Computed values

YZrCu4Si4 (No. 123), iron dopant on a copper site (Fe_Cu), 25% Fe | MS-B86bl | DOS within ~0.4 eV of E_F 0.338 states/eV per atom | spin polarization near the Fermi level -3.40 % | total magnetic moment per cell 1.45 μB | highest spin moment of any atom 1.560 μB
Nb2W2S5Se3 (P1), Cl substituting for Se (site 1 of 3), 1 in 6 | r2SCAN-L | DOS within ~0.4 eV of E_F 0.429 states/eV per atom